Computed values

Q: What does GGA-PBEsol give for Y$_{2}$RhSi in Amm2?
A: The ΔE$_{f}$ is -0.86 eV per atom.

Q: What does GGA-PBEsol give for RbCrF$_{6}$ in R-3 (ε$_{biax}$ = -2.4% in the (0001) plane) (remark: without LO-TO splitting)?
A: The highest optical phonon frequency at Γ is 653 cm⁻¹.

Q: What does PET-OMAD-S (machine-learned potential) give for ordered In$_{0.5}$Al$_{0.5}$As$_{0.25}$P$_{0.75}$ in P3m1?
A: The ΔE$_{f}$ is -0.33 eV per atom.

Task: estimate the LDA result for H$_{4}$SnNCl$_{3}$ in R3 (P = 1.5 GPa) (remark: without LO-TO splitting).
Answer: highest optical phonon frequency at Γ 3264 cm⁻¹

Task: estimate the HSE result for SrAuZnGa in R3m.
Answer: Θ$_{D}$ (elastic) 206.6 K

Task: estimate the RPA@r2SCAN result for Sc$_{2}$ZnSnO$_{6}$ in R3.
Answer: ΔE$_{f}$ -2.81 eV per atom

Task: estimate the HISS result for Rb$_{2}$SnZn$_{2}$Te$_{4}$ in C2/m.
Answer: atomic volume 34.5 Å^3/atom

Q: What does DD-r2SCANH give for ordered Mg$_{0.75}$Cd$_{0.125}$Zn$_{0.125}$S in P4/mmm?
A: The computed E$_{g}$^dir is 2.399 eV.

Q: What does r2SCAN+D3(BJ) give for RbCa$_{2}$Cl$_{5}$ in Immm?
A: The atomic volume is 26.6 Å^3/atom.

Task: estimate the GGA-PBEsol result for YTaN2O in Pmc21.
Answer: bulk elastic modulus 173 GPa

Q: What does r²SCAN give for TiNiPd$_{2}$ in P4/mmm (P = 3 GPa)?
A: The electronic DOS in a window of about ±0.2 eV centered on the Fermi energy is 0.429 states/eV per atom and the mean magnitude of the group velocity on the Fermi surface is 2.326 10⁵ m/s.

Task: estimate the GGA-PBEsol result for WNbRuNi in Pmmm.
Answer: bulk elastic modulus 268 GPa

Task: estimate the HISS result for BaSeO$_{3}$ in P2$_{1}$/m.
Answer: computed energy gap 5.92 eV

Task: estimate the GGA-PBEsol result for ordered Zr$_{0.5}$Ti$_{0.5}$TaB$_{2}$ in Pmm2.
Answer: lowest zone-center optical phonon frequency (negative if imaginary) 121.5 cm⁻¹, λ 0.298 and electronic mean free path ℓ at room temperature 8.915 nm

Q: What does HSE give for ScCuSi in P63/mmc (+0.8% biaxial strain in the (0001) plane)?
A: The computed energy gap is 0.00 eV.

Task: estimate the r²SCAN result for Ba$_{2}$MgTe$_{2}$F$_{2}$ in P-4m2.
Answer: computed energy gap 2.83 eV